According to r2SCAN+rVV10, Ga7As5Se3 (#198) has a net spin moment of 0.00 μB/atom.
At the r²SCAN level, ordered SrW0.5Mo0.5O4 (#82) shows a net spin moment of 0.00 μB/atom.
According to r²SCAN, ordered Mg0.5Cd0.5S (#166) has a net spin moment of 0.00 μB/atom.
According to r2SCAN+rVV10, Mg18GeSe6S13 (#148) has a net spin moment of 0.00 μB/atom.